Simulation summary

β-gallium sesquioxide, As in an interstitial position, in the q = +5 charge state by DFT-HSE06 → on-site spring constant k_min of arsenic in the most compliant direction 33.2 eV/Å², As self-force constant in the principal direction of intermediate stiffness 34.4 eV/Å², on-site IFC of As (stiffest axis) 45.6 eV/Å²